Compound & Symmetry & Functional & Remark & Result \\
\hline
Cs$_2$Rb$_2$NiPdSe$_4$ & Pmm2, orthorhombic & hybrid DFT (HSE06) & - & mean atomic volume 30.7 Å³ per atom \\
CaCu5-type LaNi5 & P6/mmm & DFT (r2SCAN) & - & D(E) averaged from about 0.2 eV below to about 0.2 eV above E$_F$ 0.687 states/eV per atom; spin polarization ratio near the Fermi energy -55.63 %; maximum spin magnetic moment on a single atom 0.425 μ_B \\
SbInF6 & R-3 & DFT (r2SCAN) & - & bulk modulus B$_0$ 15 GPa \\
Sr$_2$AgAl & P2$_1$/m, monoclinic & DFT-LDA & doubtful: it includes the strain energy of another functional's geometry & ΔE$_f$ -0.20 eV per atom \\
BiAuF6 & Fm-3m & TM & - & D(E) averaged from about 0.2 eV below to about 0.2 eV above E$_F$ 0.454 states/eV per atom \\
Mo$_3$Mn$_5$ & P4/mmm, tetragonal & PBEsol+SOC & doubtful & magnetic moment per atom 0.64 Bohr magnetons per atom \\
HgCdSeTe & P-4m2 & M06-SX & - & calculated smallest direct gap 0.658 eV \\
CuNbO$_3$ & R$\bar{3}$, rhombohedral & DFT (r2SCAN) & - & ΔE$_f$ -2.12 eV per atom \\
FePt$_2$Mn$_6$ & C2/m, monoclinic & DFT (PBEsol) & not the ground state; doubtful & ΔE$_f$ -0.07 eV per atom \\
NbPtTe4 & P2/m & rev-vdW-DF2 & - & average nearest-neighbor distance at the 6-coordinate Nb site 2.803 Å \\
TaMoAsBi & Imm2, orthorhombic & optPBE-vdW & - & ΔE$_f$ 0.22 eV per atom \\
CaCdOS & P6$_3$mc, hexagonal & DFT-LDA & - & hole conductivity effective mass (directional harmonic mean) 0.493 m₀ \\